Computed values

1. Ta3MoS6Se2 (space group Imm2), neutral N_i, 24-atom supercell: DFT-LDA mean density of states in a window of roughly ±0.4 eV centred on E_F 0.368 states/eV per atom
2. (010)-oriented CaCuIn2 surface (space group Cmcm), 16.0 Å thick layer: hybrid DFT (HSE06) mean density of states in a window of roughly ±0.2 eV centred on E_F 0.268 states/eV per atom
3. Cu21Si2Ge (space group Immm): r2SCAN+rVV10 mean density of states in a window of roughly ±0.4 eV centred on E_F 0.268 states/eV per atom, E_mix (ref. Cu7Si and Cu7Ge, both Fm-3m) -0.700 meV per atom
4. (001)-oriented UTcC2 surface (space group Pnma), 16.4 Å thick layer: DFT (PBEsol) mean density of states in a window of roughly ±0.2 eV centred on E_F 1.323 states/eV per atom
5. YCuAl (space group P31m), In_Al, site fraction 1/9: DFT (PBEsol) mean density of states in a window of roughly ±0.4 eV centred on E_F 0.580 states/eV per atom
6. (10-10)-oriented Pb5CdS6 surface (space group P-3m1), 3.6 Å thick layer: MS-PBEl electron affinity χ 3.41 eV
7. (100)-oriented Fe2CoPdNi2 surface (space group C2/m), 15.1 Å thick layer: DFT (r2SCAN) surface energy σ 2.07 J/m²
8. trimanganese silicide (Mn3Si) (space group Pmmn), (100) surface plane, 4.1 Å thick layer: PBEsol+DMFT maximum dynamically screened moment of a d shell in the paramagnetic state 1.745 μ_B, highest instantaneous on-site magnetic moment of the d electrons 2.607 μ_B, quasi-particle mass in units of the bare band mass 3.836